{"compound": "ZnO", "system": "substitutional silver impurity at the zinc site complexed with a vacant oxygen site, net spin 1 μB at charge 0 and 0 μB at charge -1", "method": "HSE06 hybrid DFT", "remark": "one charge is never the lowest (negative U); such energies were too low in their lab check", "vertical transition energy for radiative electron capture, initial charge state 0 [eV]": 0.10, "E_opt (vertical), electron photoionization to the conduction band from charge -1 [eV]": 1.67, "vertical emission energy for recombination of a valence band hole with the defect in charge state -1 [eV]": 0.88, "Franck-Condon photoionization energy for hole release from charge 0 [eV]": 2.45}
{"compound": "monoclinic Ga₂O₃", "system": "substitutional hafnium impurity at the gallium site complexed with a vacant gallium site, on the Ga site with 4 O neighbours at a mean 1.84 Å and the Ga site with 4 O neighbours at a mean 1.84 Å, net spin 1 μB at charge -1 and 0 μB at charge -2, in a metastable form at charge -1", "method": "HSE06 hybrid DFT", "remark": "it has rearranged away from the named sites; one charge is never the lowest (negative U); the host also self-traps holes; such energies were too low in their lab check", "vertical emission energy for recombination of a valence band hole with the defect in charge state -2 [eV]": 0.40, "Franck-Condon photoionization energy for hole release from charge -1 [eV]": 2.84}
{"compound": "monoclinic HfO2", "space_group": "P21/c", "system": "In on Hf's site next to interstitial H, net spin 1 μB at charge +1 and 0 μB at charge 0", "method": "DD-r2SCAN", "remark": "such values missed their lab check", "vertical transition energy for radiative electron capture, initial charge state +1 [eV]": 4.19}
{"compound": "wurtzite GaN", "space_group": "P63mc", "system": "Al on Ga's site next to Be on Ga's site, net spin 1 μB at charge 0 and 0 μB at charge -1", "method": "HISS", "remark": "such values missed their lab check", "vertical transition energy for radiative electron capture, initial charge state 0 [eV]": 1.88, "Franck-Condon photoionization energy for hole release from charge 0 [eV]": 2.18}
{"compound": "4H-SiC", "space_group": "P63mc", "system": "vanadium (V, which isn't a vacancy) on Si's site next to interstitial H, on the quasi-cubic site of Si, net spin 1 μB at charge +1 and 2 μB at charge 0", "method": "HISS", "remark": "such values missed their lab check", "vertical transition energy for radiative electron capture, initial charge state +1 [eV]": 1.83, "E_opt (vertical), electron photoionization to the conduction band from charge 0 [eV]": 2.97, "vertical emission energy for recombination of a valence band hole with the defect in charge state 0 [eV]": 0.71, "Franck-Condon photoionization energy for hole release from charge +1 [eV]": 1.85}
{"compound": "rutile TiO₂", "space_group": "P4₂/mnm", "system": "vacant titanium site, net spin 1 μB at charge -3 and 0 μB at charge -4", "method": "HSE06 hybrid DFT", "remark": "one charge is never the lowest (negative U); an unsure charge correction; depends on the cell's size; such energies were too low in their lab check", "vertical transition energy for radiative electron capture, initial charge state -3 [eV]": 1.51}
{"compound": "bixbyite In₂O₃", "space_group": "Ia-3", "system": "substitutional gallium impurity at the indium site complexed with a vacant indium site, on the In site with 6 O neighbours at a mean 2.19 Å and the In site with 6 O neighbours at a mean 2.19 Å, net spin 1 μB at charge -2 and 0 μB at charge -3, in a metastable form at charge -3", "method": "HSE06 hybrid DFT", "remark": "one charge is never the lowest (negative U); the host also self-traps holes; such energies were too low in their lab check", "vertical emission energy for recombination of a valence band hole with the defect in charge state -3 [eV]": 1.04}
{"compound": "cubic C", "space_group": "Fd-3m", "system": "substitutional aluminum complexed with an interstitial hydrogen atom, net spin 1 μB at charge -1 and 0 μB at charge -2", "method": "HISS", "remark": "the pair isn't bound at some charges; such values missed their lab check", "vertical transition energy for radiative electron capture, initial charge state -1 [eV]": 0.33, "E_opt (vertical), electron photoionization to the conduction band from charge -2 [eV]": 0.82, "vertical emission energy for recombination of a valence band hole with the defect in charge state -2 [eV]": 5.20, "Franck-Condon photoionization energy for hole release from charge -1 [eV]": 5.69}
{"compound": "Si", "system": "substitutional germanium complexed with substitutional indium, net spin 1 μB at charge 0 and 0 μB at charge -1", "method": "DD-r2SCAN", "remark": "such values missed their lab check", "vertical transition energy for radiative electron capture, initial charge state 0 [eV]": 0.86, "Franck-Condon photoionization energy for hole release from charge 0 [eV]": 0.29}
{"compound": "alpha-quartz SiO₂", "system": "substitutional sulfur impurity at the oxygen site complexed with a substitutional zirconium impurity at the silicon site, net spin 1 μB at charge +3 and 0 μB at charge +2, in a metastable form at charge +2", "method": "DD-r2SCAN", "remark": "it has rearranged away from the named sites; an unsure charge correction; such values missed their lab check", "vertical transition energy for radiative electron capture, initial charge state +3 [eV]": 6.26, "E_opt (vertical), electron photoionization to the conduction band from charge +2 [eV]": 9.86, "vertical emission energy for recombination of a valence band hole with the defect in charge state +2 [eV]": 0.72, "Franck-Condon photoionization energy for hole release from charge +3 [eV]": 4.32}
{"compound": "monoclinic ZrO₂", "space_group": "P2₁/c", "system": "substitutional nickel impurity at the zirconium site, net spin 2 μB at charge -2 and 1 μB at charge -3", "method": "HISS", "remark": "the host also self-traps holes; such values missed their lab check", "vertical emission energy for recombination of a valence band hole with the defect in charge state -3 [eV]": 4.29}
{"compound": "monoclinic InGaZnO₄", "space_group": "P2/m", "system": "substitutional nitrogen impurity at the oxygen site complexed with a substitutional tin impurity at the indium site, with its cations ordered, on the In site with 6 O neighbours at a mean 2.19 Å and the O site with 3 In + 1 Zn neighbours at a mean 2.12 Å, net spin 2 μB at charge +2 and 1 μB at charge +1, in a metastable form at charge +1", "method": "DD-r2SCAN", "remark": "one charge is never the lowest (negative U); the pair isn't bound at some charges; such values missed their lab check", "vertical transition energy for radiative electron capture, initial charge state +2 [eV]": 1.90, "E_opt (vertical), electron photoionization to the conduction band from charge +1 [eV]": 4.03, "Franck-Condon photoionization energy for hole release from charge +2 [eV]": 2.18}